First-principles data

Crystal  Case  Functional  Zr–O_alcohol distance to the ligand [Å]  Length of the shortest bond between Zr and a carboxyl O of the ligand [Å]  Maximum bond length d(Zr–O) to the ligand's carboxyl oxygen [Å]  Shortest zirconium–water bond length [Å]  d$_{max}$(Zr–OH2) [Å]
[Zr(C$_6$H$_5$O$_7$)(H$_2$O)$_5$]⁺ in aqueous solution  square antiprismatic, singlet, ligand bound by 1 alcohol O and 2 carboxyl O, protonated at carboxyl O; ligand, in any protonation state: citrate  B3LYP-D4/C-PCM with no outer waters  2.009  2.153  2.161  2.280  2.361